Within PBE, WOsP4 (Cm, #8) is found to have a ⟨d_NN⟩ (Os site, 7-fold coordination) of 2.462 Å.